First-principles data

hexagonal Pt3Ag [#187], substitutional magnesium impurity at the silver site (Mg_{Ag}), 1 out of 9; PET-OMAD-S (machine-learned potential); substitution energy -1.73 eV